According to HSE06 hybrid DFT, BiSb2 (space group Cm) has a calculated band gap including spin-orbit coupling of 0.00 eV.

At the r2SCAN+rVV10 level, Ir3AuBi8 (space group R-3) shows an absorptive part of the interband relative permittivity at 3 eV of 18 and an absorptive part of the interband relative permittivity at 5 eV of 8.2.

According to r2SCAN+U, Eu2NbVO6 (space group P21/c) has an occupation n_3d per V atom of 3.2, a barycentre of the filled part of the V 3d band referenced to the valence band edge Ev of -2.36 eV, an occupation n_2p per O atom of 4.9 and a barycentre of the filled part of the O 2p band referenced to the valence band edge Ev of -5.04 eV.

At the r2SCAN meta-GGA level, Nb4VMo5 (space group P4/mmm) shows an unscreened Drude plasma energy of 7.85 eV, a lowest bare plasma energy over all polarisations of 7.31 eV, a lowest plasmon excitation energy of 11.16 eV, a localised surface plasmon Q factor (−ε1/ε2) for 633 nm light of 0.11, a solar absorptance of an opaque sample of 32 % and a visible light transmission (VLT) through a 10 nm film of 17 %.